We ran Boltzmann transport at a constant relaxation time (r2SCAN's bands fitted to HSE06's, with spin-orbit coupling) on cubic Mg₂Si [Fm3̄m, No. 225] (temperature: 900, bands: hse06) and found that its intrinsic (undoped) thermoelectric power at 900 K is -28 μV/K.
When rhombohedral ScSb₃Te₆ [R3̄m, No. 166] (temperature: 900, bands: hse06) is calculated with Boltzmann transport at a constant relaxation time (r2SCAN's bands fitted to HSE06's, with spin-orbit coupling), the intrinsic (undoped) thermoelectric power at 900 K is -113 μV/K.
We ran Boltzmann transport at a constant relaxation time (r2SCAN's bands fitted to HSE06's, with spin-orbit coupling) on rhombohedral BiSb₃Te₆ [R3m, No. 160] (temperature: 900, bands: hse06) and found that its intrinsic (undoped) thermoelectric power at 900 K is 41 μV/K.